Computed values

Within r²SCAN, cubic ordered Ca₂Mg₀.₅Zn₀.₅ (F-43m) is found to have a number of electrons in occupied 3d states per Zn atom of 10 and an E_F-referenced center of mass of the occupied Zn 3d partial DOS of -7.30 eV.